| Crystal | Space group | Case | experiment | Functional | Remark | Result |
|---|---|---|---|---|---|---|
| Mn4CuC2As | P-6m2, #187 | on the lattice of Mn4AuC2As | - | r2SCAN | - | calculated energy gap 0.00 eV |
| EuHg2 | P6/mmm | - | - | PBEsol | - | enthalpy of formation -0.59 eV atom⁻¹ |
| CsYbF3 | Pm-3m, #221 | - | - | SevenNet-l3i5 (machine-learned potential) | - | mean atomic volume 18.4 Å³ per atom |
| Ag7In | Fmmm | - | - | LDA | - | mean atomic volume 16.5 Å³ per atom |
| In3Al2N2P3 | R3m, #160 | -3% biaxial strain in the (0001) plane | - | PET-MAD-S 1.6 (machine-learned potential) | - | elastic strain energy 22.13 meV per atom; half-trace of the in-plane stress tensor (compression negative) -6.300 GPa |
| Zr2Si | I4/mcm, #140 | - | formation enthalpy = -210 kJ/mol (298 K) | SevenNet-l3i5 (machine-learned potential) | - | enthalpy of formation -0.77 eV atom⁻¹ |
| LiFeSn2O6 | R3, #146 | spins up-up-down | - | HSE06 | - | maximum site-projected spin moment 4.193 Bohr magnetons; relative energy ΔE (FM start = 0) 0.514 meV per Fe atom |
| orthorhombic SrZrO3 | Pnma, #62 | +1.2% uniaxial strain along [100] | - | rigid-ion Morse (force field) | - | elastic strain energy 1.273 meV per atom; longitudinal stress in uniaxial tension (+) or compression (−) 2.434 GPa |
| Cr2TiW2N5 | P-6m2, #187 | P-6m2 order with 0% unlike pairs | - | PET-OMat-S (machine-learned potential) | - | mean atomic volume 9.6 Å³ per atom |
| CsNa2P | R-3m, #166 | - | - | PET-OMat-S (machine-learned potential) | without LO-TO splitting | maximum zone-center phonon frequency (no LO-TO splitting) 211 cm⁻¹ |
| Ba3SrTa2O9 | P63/m | +1.6% biaxial strain in the (0001) plane | - | PBEsol | - | elastic strain energy 3.970 meV per atom; half-trace of the in-plane stress tensor (compression negative) 2.540 GPa |
| NiCuCl6 | R-3, #148 | - | - | PBEsol+SOC | - | DOS near EF (about ±0.2 eV) 1.108 states/eV per atom |
| GeClBr | C2/m, #12 | - | - | HSE06 | - | calculated energy gap 3.32 eV |
| B2SbAs | Cm | +3% uniaxial strain along [100] | - | PBEsol | - | hole effective mass (harmonic mean over directions) 0.290 m0; elastic strain energy 10.24 meV per atom; longitudinal stress in uniaxial tension (+) or compression (−) 6.901 GPa |
| As4Se5 | P21/m | - | - | evGW@r2SCAN | - | calculated energy gap 2.53 eV |
| W2RuCo3 | R-3m | on the lattice of Nb2RuCo3 | - | r2SCAN | - | index of refraction at 193 nm 1.175; Im(ñ) at 193 nm 2.500 |
| ScTaNb | P3m1, #156 | - | - | LDA | - | calculated energy gap 0.00 eV |
| Ga2TeS | P4/mmm, #123 | on the lattice of Al2TeS | - | r2SCAN | without LO-TO splitting | maximum zone-center phonon frequency (no LO-TO splitting) 197 cm⁻¹ |
| TaRhCoZn | F-43m | +2.4% biaxial strain in the (110) plane | - | PBEsol | - | crystallographic density Dx 12.29 g cm⁻³; mean distance to the closest neighbouring atom 2.565 angstrom; shortest Rh nearest-neighbour distance 2.583 angstrom; longest Rh bond length in the first coordination shell 2.652 angstrom; ε⊥ (normal to the (110) plane) -2.716 % |
| HfSn3O8 | Cmmm, #65 | -1.5% biaxial strain in the (100) plane | - | MACE-MPA-0+D3(BJ) (machine-learned potential) | - | mean atomic volume 12.1 Å³ per atom |
| α-Al4SiC4 | - | at 3 GPa | - | HSE06 | - | CBM effective mass 0.33 m0 |
| Ir2BC3 | Fmm2, #42 | - | - | PBEsol | - | DOS near EF (about ±0.4 eV) 0.231 states/eV per atom; Hill-averaged shear modulus GH 204.7 GPa; aggregate shear-wave velocity VS 3.893 km/s; Debye temperature (elastic) 621.2 K |
| AlGa2 | I4/mmm, #139 | on the lattice of InGa2 | - | r2SCAN | - | mean distance to the closest neighbouring atom 2.976 angstrom; average Al-site bond length (12 nearest neighbors) 3.031 angstrom |
| Pd3FePt4 | P4/mmm, #123 | on the lattice of Mn3FePt4 | - | PBEsol+SOC | - | DOS near EF (about ±0.2 eV) 1.357 states/eV per atom; maximum site-projected spin moment 2.967 Bohr magnetons; max. abs. orbital moment on a single atom 0.063 Bohr magnetons |
| TiTaNiGa5 | P4/mmm, #123 | - | - | vdW-DF | - | net magnetic moment μ 0.07 Bohr magnetons per atom |
| B20 CrGe | P213 | -1.5% uniaxial strain along [111] | - | N12 | - | calculated energy gap 0.00 eV |
| CsReCl6 | R-3m | - | - | PBEsol | - | net magnetic moment μ 0.25 Bohr magnetons per atom |
| La2InTe | R-3m | R-3m order | - | SG4 | - | DOS near EF (about ±0.4 eV) 0.631 states/eV per atom |
| Zr2N2Te | Immm | +1% biaxial strain in the (001) plane | - | r2SCANh | - | calculated energy gap 1.11 eV |
| Hf2MnIr2NiAl2 | P-4m2 | - | - | HSE06 | - | frequency of the lowest Γ-point optical mode (negative values denote imaginary frequencies) 102.0 cm⁻¹ |
| CoIrSb2O8 | P-1, #2 | - | - | r2SCAN | - | longest O bond length in the first coordination shell 2.103 angstrom |
| TaWS2Te2 | P3m1 | -1.2% biaxial strain in the (0001) plane | - | rev-vdW-DF2 | - | elastic strain energy 3.183 meV per atom; half-trace of the in-plane stress tensor (compression negative) -1.912 GPa |